DFT results

LAK on r2SCAN geometries predicts that an In atom (bonded to 6 O; 3.41 Å from the defect) at interstitial H (charge +1; as a hydroxyl; nearest metals In at 2.6 Å, In at 2.6 Å, In at 2.7 Å, In at 3.1 Å and In at 3.3 Å) in non-crystalline In<sub>2</sub>O<sub>3</sub> (remark: such values missed their lab check, which had only other elements; a learned potential made the glass) has a ¹¹⁵In NMR quadrupolar coupling parameter C_Q of 191 MHz.

HSE06 on r2SCAN geometries predicts that an In atom (bonded to 5 O at 2.04 to 2.64 Å) in low-density a-InGaZnO<sub>4</sub> (ρ = 5.24 g/cm³) (defect-free, melt-quenched sample 4) (remark: such values missed their lab check, which had only other elements; a learned potential made the glass) has a ¹¹⁵In NMR quadrupolar coupling parameter C_Q of -285 MHz.